compound; symmetry; system; method; result
ZrSi3; Pm-3m, no. 221; -; DFT-PBEsol; "DOS near E_F (about ±0.4 eV) 0.501 states/eV per atom; shear modulus (VRH average) 47.48 GPa; E_Hill 126.2 GPa; Poisson's ratio (Hill) 0.329; polycrystalline longitudinal elastic wave velocity v_l 6.277 km/s; aggregate shear-wave velocity V_S 3.168 km/s"
NbP (niobium phosphide); Pnma, no. 62; -; MS0; DOS near E_F (about ±0.4 eV) 0.469 states/eV per atom
Au2InPd7Sn2; Cm, no. 8; -; DFT-r2SCAN; DOS near E_F (about ±0.4 eV) 0.399 states/eV per atom
HfTaNb4B8; C2/m; +2.25% biaxial strain in the (001) plane, other dimensions held; DFT-PBEsol; "DOS near E_F (about ±0.4 eV) 0.263 states/eV per atom; E_strained − E_unstrained 22.44 meV/atom; mean in-plane stress σ_∥ (positive = tensile) 14.72 GPa"
Ag2CrSe2F; Pmmn, no. 59; no spin; AM05; DOS near E_F (about ±0.4 eV) 0.807 states/eV per atom
AuNi8CuSn2; P3m1; -; r2SCAN+rVV10; DOS near E_F (about ±0.4 eV) 0.986 states/eV per atom
ZrVMo2N4; P2/m, no. 10; P2/m order with 67% unlike pairs; N12; DOS near E_F (about ±0.4 eV) 0.472 states/eV per atom
LuSe5; Cmcm, no. 63; at 1.5 GPa; TASK; DOS near E_F (about ±0.4 eV) 0.426 states/eV per atom
Ru2In3Pb; Pmma, no. 51; -; DFT-HSE06; DOS near E_F (about ±0.4 eV) 0.441 states/eV per atom
CoNiAlSi2; Cm, no. 8; -; DFT (LDA); DOS near E_F (about ±0.4 eV) 0.243 states/eV per atom
Fe4CoNi15; P4/mmm, no. 123; -1% uniaxial strain along [110]; HISS; "DOS near E_F (about ±0.4 eV) 0.170 states/eV per atom; degree of spin polarisation around E_F 7.11 %; highest spin moment of any atom 3.589 μ_B"
Ta2TiNb12; I4/m, no. 87; -2.25% uniaxial strain along [001], other dimensions held; r2SCAN+D3(BJ); DOS near E_F (about ±0.4 eV) 1.352 states/eV per atom
Au3AgIn3Sb2; C2221; -; r2SCAN+SOC; DOS near E_F (about ±0.4 eV) 0.328 states/eV per atom
Nb2WSi3C6; P3m1; +1% uniaxial strain along [1-100]; DFT-HSE06; DOS near E_F (about ±0.4 eV) 0.202 states/eV per atom
Ta4Co3Ir3Al6; Fmm2, no. 42; Fmm2 order with 75% unlike pairs; DFT-PBEsol; "DOS near E_F (about ±0.4 eV) 0.836 states/eV per atom; degree of spin polarisation around E_F -2.82 %; highest spin moment of any atom 0.596 μ_B"
Ti3GaN2; P63/mmc, no. 194; at 10 GPa; DFT-PBEsol; DOS near E_F (about ±0.4 eV) 0.453 states/eV per atom